Calculated properties

r²SCAN run on BaIrSnGe2 in I4mm, 193Ir Mössbauer resonance finished: quadrupole splitting (QS) at the Ir site = 0.24 mm/s, principal EFG component Vzz at the Ir site = 1.54 ×10²¹ V/m², EFG asymmetry parameter η at the Ir site = 0.00
r²SCAN run on RbMnCrSe3 in P21/m finished: Néel temperature = 265 K, spin wave (SW) bandwidth WSW = 137 meV
HSE run on Ba2Cu3RhF12 in R-3m finished: largest magnitude of the magnetisation integrated over one Cu-centred atomic sphere = 0.65 Bohr magnetons
r2SCAN with spin–orbit coupling run on LaCo2In5 in Immm finished: MCA constant = 0.41 MJ/m³, magnetocrystalline energy = 0.22 meV per magnetic atom
r²SCAN run on MgAu2Zn5 in Immm finished: Au quadrupolar coupling constant CQ (absolute value) = 133 MHz, highest zero-field quadrupole resonance frequency of the Au nuclei = 67.9 MHz
r2SCAN+U run on V3O7 in P21 finished: net spin moment = 0.1 μ_B/atom
r²SCAN run on HfAu4 in I4/m, 197Au Mössbauer spectrum finished: quadrupole splitting (QS) at the Au site = -0.50 mm/s, principal EFG component Vzz at the Au site = -4.54 ×10²¹ V/m², EFG asymmetry parameter η at the Au site = 0.49
r²SCAN run on Zr2TiSn in P4/mmm (remark: With all its spins parallel, the crystal lies 36 meV per spin above this order in r2SCAN, which is far less than in the model. So its spins don't follow the model, and none of these values can be relied on) finished: Weiss temperature θW = -564 K
HSE run on BaBiCr2O8 in C2/m finished: largest magnitude of the magnetisation integrated over one Cr-centred atomic sphere = 0.76 Bohr magnetons
r2SCAN+rVV10 run on CuAuSn2Se4 in Fmm2 finished: Au quadrupolar coupling constant CQ (absolute value) = 577 MHz, highest zero-field quadrupole resonance frequency of the Au nuclei = 290 MHz
r²SCAN run on La6IrPt3 in P21/c finished: principal EFG component Vzz at the Ir site = 15.2 ×10²¹ V/m², EFG asymmetry parameter η at the Ir site = 0.15, Ir quadrupolar coupling constant CQ (absolute value) = 301 MHz, highest zero-field quadrupole resonance frequency of the Ir nuclei = 151 MHz
r2SCAN with HSE06 band edges run on Ag2SiO3 in P212121, aluminum substituting for silicon, in equilibrium with the phases into which the crystal would decompose (remark: further charges may be stable) finished: formation energy for EF in the middle of the band gap = 0.81 eV